Calculated properties

Calculations on the gas-phase dissociative electron attachment e⁻ + GaMe2(OCH2CF3) → GaMe(OCH2CF3)⁻ + CH3 with r2SCAN-D4//ωB97X-D3(BJ) (remark: not checked against measurements) yield a reaction threshold energy from thermochemistry at 0 K of 1.22 eV.